Computed values

CH3(ads) on Ru(0001) precovered with cyclopentadienyl (Cp) groups at 1.3 per nm², lateral cell area: 1.59 nm² by RPBE//rev-vdW-DF2 (remark: the same calculation in rev-vdW-DF2 missed its lab check on clean surfaces; the clean surface's cell may differ in width) -> coverage-induced change in adsorption energy from the clean surface (positive if weaker) 0.12 eV
Pt solute atom at the Σ3 (112) symmetric tilt grain boundary about [1-10] in fcc Cu, replacing Cu at the most compressed boundary site, coverage of one solute atom per 0.63 nm² by r²SCAN (remark: this method missed its lab check) -> E_seg relative to a substitutional site in bulk Cu (negative if bound) 0.18 eV
protonolysis reaction WCl5F(g) + HF(g) → WCl4F2(g) + HCl(g) by r²SCAN-D4//ωB97X-D3(BJ) (remark: the same calculation in ωB97M-V missed its lab check on transition metals' reaction enthalpies) -> enthalpy change from reactants to products at 298 K -38.5 kJ/mol
amorphous In-Ga-Zn oxide (In:Ga:Zn = 3:1:1), O atom (neighbours Ga at 1.92 Å (which has 5 O), In at 2.10 Å (5 O), In at 2.15 Å (6 O); 2.5 Å from the defect) at an O vacancy holding one H (charge -1; as H on metal; the missing O was bonded to 2 In and 1 Ga; nearest metals In at 2.0 Å, Ga at 2.2 Å, In at 2.3 Å, In at 3.4 Å and Ga at 3.6 Å) by HSE06 on r²SCAN geometries (remark: such values missed their lab check; a learned potential made the glass; metals trap two of the electrons, and in HSE06 such forms are almost never as stable as charge +1) -> C_Q(¹⁷O) 4.04 MHz, asymmetry parameter of the nuclear quadrupole interaction 0.18
reaction Al(Me-amd)I* → AlI* + Me-amd* on Al/Cu-terminated η2-CuAl(001) (axes b < c < a), Me-amd: N,N'-dimethylacetamidinate by harmonic transition-state theory on RPBE//rev-vdW-DF2 (remark: the saddle has no imaginary mode on a rigid slab) -> log10 of the forward rate constant in s⁻¹ at 200 °C 5.9, log10 of the forward rate constant in s⁻¹ at 300 °C 7.3, log10 of the forward rate constant in s⁻¹ at 400 °C 8.3, base-10 logarithm of the per-site reverse rate constant in s⁻¹ at 300 °C and unit coverages 6.2
reaction ScBr* + H* → Sc* + HBr* on Sc/Si-terminated ScSi(010) (axes c < a < b) by rev-vdW-DF2 (remark: this method missed its lab check; the path's real top is probably higher; a lower minimum lies just before the saddle; only an estimate, as no saddle converged; the top lies below the separated reactants or products) -> activation barrier with respect to the separately adsorbed reactants 3.05 eV
regular Al-O bond near the interface of Al2SiO5-covered GaN(0001), 1.1 Å into the amorphous Al2SiO5 from interface 2, the N face, (000-1), of GaN against Al2SiO5, total charge 0, reaction: Al-O + H2 → Al-H + H-O by HSE (remark: one path at one site in one model; the bonds that change differ from those named; the products have a lower arrangement; not checked against measurements) -> final-state energy, EFS, with the bare neutral site and H2 in the gas phase as the energy zero 2.16 eV
clean (110) surface of molybdenum, band of the C-C stretch of CH3 bonded to C (mixed with the bend of CH bonded to two C and two Mo; C-C stretch of C bonded to three C and Mo; one mode per cell) at the reacting site after the step Pt(MeCp)Me3 → Pt(MeCp)Me2* + Me*, A_cell = 1.1 nm² by GGA-PBEsol (remark: such values missed their lab check in r2SCAN+rVV10; other bonds also changed, which the equation doesn't show; the product may have lower forms) -> ν̃_harm 1286 cm⁻¹